{"compound": "monoclinic HfO2", "system": "Hf-site Hg (HgHf), net spin moment: 0 μB for charge +2, 1 μB for charge +1", "method": "DD-r²SCAN", "remark": "such values missed their lab check", "Franck–Condon shift d_FC in charge state +2, from the geometry of charge state +1 [eV]": 1.10, "Huang–Rhys factor for lattice relaxation after the charge-state change +1 → +2, evaluated in charge state +2": 35, "accepting-mode phonon energy ħΩ for charge state +2, along the +2/+1 configuration coordinate [meV]": 26, "Franck–Condon shift d_FC in charge state +1, from the geometry of charge state +2 [eV]": 1.25, "Huang–Rhys factor for lattice relaxation after the charge-state change +2 → +1, evaluated in charge state +1": 43, "accepting-mode phonon energy ħΩ for charge state +1, along the +2/+1 configuration coordinate [meV]": 24}